Simulation summary

Within DFT (r2SCAN), the Mössbauer hyperfine parameters of 119Sn in Li4RhSnO6 in C2 is found to have a Sn isomer shift δ (vs. CaSnO3 or SnO2) of 0.34 mm/s, a quadrupole splitting (QS) at the Sn site of -0.34 mm/s, a principal component of the electric field gradient at the tin site of 4.12 ×10²¹ V/m² and an asymmetry parameter of the electric field gradient at Sn of 0.08.

Within hybrid DFT (HSE06), Rb3CaMn2Cl9 in P-3m1 is found to have a theoretical band gap of 5.8 eV.

Within DFT (r2SCAN), Tm4O4(BO3)Cl in P21/c is found to have an energy separation ΔE to the next valence band of 0.00 eV.

Within hybrid DFT (HSE06), Cs2VBr5 in I4mm is found to have a theoretical minimum direct band gap of 2.66 eV.

C12H9ClN4O6 in P21 was studied in r²SCAN+rVV10, where its theoretical minimum direct band gap equals 2.09 eV.

YIn2PuSe4 in P2/m was studied in r²SCAN+rVV10, where its largest local spin moment inside an integration sphere equals 4.84 μ_B.

Within DFT (r2SCAN), Pd5AuIn4 in P4/mmm is found to have an ε2 at 0.5 eV excluding the intraband (Drude) term of 41, an ε2 at 0.75 eV excluding the intraband (Drude) term of 30, an ε2 at 1 eV excluding the intraband (Drude) term of 8.8, an ε2 at 1.25 eV excluding the intraband (Drude) term of 12, an ε2 at 1.5 eV excluding the intraband (Drude) term of 12 and an ε2 at 2 eV excluding the intraband (Drude) term of 7.6.

FeCo5 in P-62m was studied in DFT (r2SCAN), where its formation enthalpy equals 0.1 eV per atom.

KTlBa2I6 in R3 was studied in r²SCAN+rVV10, where its NN Ba–I separation equals 3.41 Å, its NN K–I separation equals 3.44 Å and its NN Tl–I separation equals 3.46 Å.

Within DFT (r2SCAN), Ni3TiS4 in P-43m is found to have a largest local spin moment inside an integration sphere of 0.89 μ_B.

K3BiS3 in P213 was studied in r²SCAN+rVV10, where its G equals 11.3 GPa, its modulus of elasticity in tension equals 28.3 GPa, its Poisson's coefficient ν equals 0.25, its density equals 3.42 g/cm^3, its K equals 19.1 GPa and its universal anisotropy index (5G_V/GR + KV/KR − 6) equals 0.13.

NiIrSbO6 in P42nm was studied in r²SCAN+U, where its magnitude of the spin contribution to the nickel magnetic moment in the presence of SOC equals 1.67 μ_B and its magnitude of the spin contribution to the iridium magnetic moment in the presence of SOC equals 0.71 μ_B.

AuTa2F12 in P-1 was studied in hybrid DFT (HSE06), where its theoretical band gap equals 3.2 eV.

Within r²SCAN+rVV10, La2YScO in P4/mmm is found to have a σ_abs/V for a small spherical nanoparticle in water at λ = 400–700 nm of 21 μm²/μm³ and a σ_abs/V for a small spherical nanoparticle in water at λ = 700–1350 nm of 5.4 μm²/μm³.

Within r²SCAN+rVV10, C16H12ClFO2S in P-1 is found to have a V/N of 10 Å^3/atom.

Mn(C3H6O)2(SCN)2 in P-1 was studied in r²SCAN+rVV10, where its formation enthalpy equals -0.3 eV per atom.